Formula, Space group, Functional, Offset of the lowest direct bandgap above the fundamental bandgap in one-shot GW before excitonic corrections [eV]
LiCa₂IO₆, R3̄, G0W0 from r2SCAN, 0.16